1. PS8V4 (#216): BEEF-vdW density of states within about 0.4 eV of the Fermi level 0.670 states/eV per atom, spin polarisation near the Fermi level -1.38 %, largest spin moment on one atom 0.301 μB
2. CuGaZr (#216), neutral Zr_Ga, 48 atoms/cell: PBEsol density of states within about 0.4 eV of the Fermi level 0.317 states/eV per atom
3. Ti3TaAl8 (Amm2), neutral Ti vacancy (site 1 of 3), 36-atom cell: SCAN+rVV10 density of states within about 0.4 eV of the Fermi level 0.413 states/eV per atom
4. Hf2N3Sc2 (#2), neutral C_i, 28 atoms/cell: BLYP density of states within about 0.4 eV of the Fermi level 0.291 states/eV per atom
5. ZrMoS4 (P-3m1): HSE06 density of states within about 0.4 eV of the Fermi level 0.164 states/eV per atom
6. AlN2Ti3 MAX phase: PBEsol density of states within about 0.4 eV of the Fermi level 0.454 states/eV per atom
7. C2CrMo2Nb (#156), Ti_Nb, 1 in every 4 substituted: TASK (remark: doubtful: the average over energy may be far from the value at the Fermi level itself, and can even change the other way) density of states within about 0.4 eV of the Fermi level 0.523 states/eV per atom
8. Ru4ScZr5 (#123): r2SCAN+SOC density of states within about 0.4 eV of the Fermi level 0.710 states/eV per atom
9. AuTa3 (#123), neutral Ta_Au, 32 atoms/cell: OFR2 density of states within about 0.4 eV of the Fermi level 0.876 states/eV per atom
10. Ti4MoCu3 (P4/mmm), neutral Cu-on-Mo antisite, 32-atom cell: PBEsol density of states within about 0.4 eV of the Fermi level 1.104 states/eV per atom, spin polarisation near the Fermi level 3.22 %, net spin moment of the cell 5.913 μB, largest spin moment on one atom 0.519 μB
11. Hf2Pt9Sb (P4/mmm), V substituting for Hf, 1 in 4: r²SCAN density of states within about 0.4 eV of the Fermi level 0.441 states/eV per atom, spin polarisation near the Fermi level 17.77 %, net spin moment of the cell 2.126 μB, largest spin moment on one atom 1.977 μB
12. Ti6MoFe (I4/mmm), W substituting for Mo, 1 in 4: PBEsol density of states within about 0.4 eV of the Fermi level 1.419 states/eV per atom
13. BiLa2SbY2 (#74): r²SCAN density of states within about 0.4 eV of the Fermi level 0.895 states/eV per atom, shear modulus (Hill average) 33.69 GPa, Young's modulus (Hill average) 84.51 GPa, energy of mixing from LaYBi and LaYSb in the P4/nmm structure 2.004 meV/atom, Poisson's ratio (Hill average) 0.254, longitudinal speed of sound in a polycrystal 3.883 km/s
14. SSb3Y4 (#65), neutral Va_Sb (site 1 of 2), 32 atoms/cell: r²SCAN density of states within about 0.4 eV of the Fermi level 0.346 states/eV per atom
15. Mg15Sb (#187), neutral Ar_i, 48 atoms/cell: HSE06 density of states within about 0.4 eV of the Fermi level 0.338 states/eV per atom
16. As3Ba2Ta (#63): SG4 density of states within about 0.4 eV of the Fermi level 0.259 states/eV per atom
17. Au2PdZn2 (#166), neutral Va_Pd, 35 atoms/cell: HSE06 density of states within about 0.4 eV of the Fermi level 0.214 states/eV per atom
18. Bi4CuTe7 (#164), Ge_Bi (site 2 of 2), 1 in every 12 substituted: r2SCAN+D3(BJ) density of states within about 0.4 eV of the Fermi level 0.500 states/eV per atom
19. A15 SbV3, Bi_Sb, 1 in every 8 substituted: r²SCAN density of states within about 0.4 eV of the Fermi level 0.680 states/eV per atom
20. CGe3Si9Sn (#8): PBEsol density of states within about 0.4 eV of the Fermi level 0.086 states/eV per atom, shear modulus (Hill average) 56.81 GPa, Young's modulus (Hill average) 139.9 GPa, highest zone-centre vibration of the computed cell 701.5 cm⁻¹, energy of mixing from Ge4Si9C and Sn4Si9C in the Cm structure 9.534 meV/atom, Poisson's ratio (Hill average) 0.232
21. C3GeSi3Sn (#6): optPBE-vdW density of states within about 0.4 eV of the Fermi level 0.086 states/eV per atom
22. Ni4Si (I4/m), Zn substituting for Ni, 25% Zn: LAK density of states within about 0.4 eV of the Fermi level 0.524 states/eV per atom
23. Ni3Sb2Sn2 (#1): PBEsol density of states within about 0.4 eV of the Fermi level 0.429 states/eV per atom
24. Al10Cu2Mo3W (#65), Mn_Mo (next to 12 Al), 1 in every 6 substituted: HSE06 density of states within about 0.4 eV of the Fermi level 0.140 states/eV per atom, spin polarisation near the Fermi level -18.28 %, net spin moment of the cell 2.49 μB, largest spin moment on one atom 3.425 μB